First-principles data

potassium tetrafluoroindate in I4̄m2 / PET-MAD-S 1.6+D3(BJ) (machine-learned potential) / V/N: 16.4 Å^3/atom